First-principles data

Cs2InH5 (P4/mmm, #123); mTASK (remark: doubtful: the differences between the cells may be largely numerical noise or rounding); calculated band gap: 4.8 eV